Calculated properties

When SnV3O8 (space group P1) is calculated with r2SCAN+U, the mean free path at which the normalized cumulative κph reaches 0.5 at 300 K in r²SCAN+U BTE calculations is 52.7 nm, the four-phonon contribution to the total scattering rate of heat-carrying phonons at 300 K (BTE, r2SCAN+U) is 2.0 % and the gain in phonon thermal conductivity at 300 K with a single isotope per element (r2SCAN with a Hubbard U) is 0.91 %.